Crystal  Case  Functional  Remark  κL at 200 K [W/mK]  κL at 400 K [W/mK]  κL at 600 K [W/mK]
4H-SiC  Zn(C), polytype 4H, site C_h, q = -1, unpaired electrons: 1, N_def = 1E20 cm^-3, carrier scattering excluded, direction-averaged  HSE06 (partly with r²SCAN force constants) + T-matrix and Boltzmann transport  the same calculation in r2SCAN missed its lab check on dopants that give free carriers; the defect's scattering is probably a little low; leaves out scattering by the defect's spin or reorientation; rough, as its electronic state depends on the k-points  139  82.9  64.2